Computed values

- Fe<sub>2</sub>MnNi (111) [P4/mmm]: RPBE DFT-RPBE adsorption energy E<sub>ad</sub> of molecularly adsorbed N<sub>2</sub> -0.12 eV
- Hf2Co3Ga [P63/mmc], (10-12) surface: RPBE DFT-RPBE adsorption energy E<sub>ad</sub> of molecularly adsorbed N<sub>2</sub> -0.78 eV